Computed values

Formula & Symmetry & System & Theory & Remark & Result \\
\hline
chalcopyrite zinc silicon nitride & - & +2% (110) biaxial strain, out-of-plane dimension fixed & HISS & - & theoretical band-gap energy 5.3 eV \\
In2AsAlSb4 & Pm, no. 6 & - & HSE06 & - & theoretical band-gap energy 0.0 eV \\
RhSb & P63/mmc, no. 194 & - & PBEsol+DMFT & - & long-time d-shell moment in the paramagnet (maximum over sites) 0.063 Bohr magnetons; largest instantaneous d-shell magnetic moment 1.137 Bohr magnetons; quasiparticle mass enhancement 1.071 \\
ordered HgS0.5Te0.5 & P-4m2, no. 115 & (001)-plane biaxial strain: +2% & CHGNet 0.3.0 (machine-learned potential) & - & elastic strain energy 1.034 meV per atom; avg. in-plane stress (+ = tension) 0.289 GPa \\
PtNiGeSi & Pmc21 & - & r2SCAN+rVV10 & - & density of states N(E) averaged over approximately EF ± 0.2 eV 0.243 states/eV per atom \\
CsAu2Cl2I & P21/m, no. 11 & - & MACE-MPA-0 (machine-learned potential) & without LO-TO splitting & top zone-centre optical mode 194 cm⁻¹ \\
Zn5CdO6 & R32 & - & PET-OMat-S (machine-learned potential) & doubtful: the cell and its end members may not have kept one structure & E_mix (ref. CdO and ZnO, both P63/mmc) 24.41 meV per atom \\
cubic MgTi2O4 & - & uniaxially strained by +2% along [001] & r2SCAN-L & - & volume 11 Å³ per atom \\